DFT results

formula	case	method	remark	normal component of the electric field within the film (negative if directed against the polarisation) [MV/cm]
(001)-oriented SrRuO₃/P4mm-PbTiO₃/SrRuO₃ heterostructure with RuO₂-terminated electrodes under short-circuit boundary conditions	17 cation layers, PbO-terminated, -3% biaxial strain, cubic perovskite SrRuO₃ strained to match the film, abrupt interfaces, single domain	r2SCAN+rVV10	not checked against measurements; sensitive to spin; carriers spilled into the film in r2SCAN+rVV10, so barriers and fields reflect a pinned band edge, not the interface	-5.7